r2SCAN on r2SCAN+rVV10 geometries predicts that an unsupported (111) nanosheet comprising 5 cationic layers of orthorhombic Pca21-Hf0.5Zr0.5O2 (polar c axis, alternating Hf/Zr planes, 2 × (O → NH) per 45 Å² surface cell on each side) (remark: not checked against measurements; sensitive to the arrangement of H) has a vacuum level on the side the polarization points toward minus that on the opposite side of -1.32 eV.